First-principles data

According to Meep, on r2SCAN, the Y-Zn compound Y2Zn17 in #166 has an extinction ratio of the wire grid at 248 nm of 22.3 dB and a wire-grid polarizer transmittance at 248 nm of 57 %.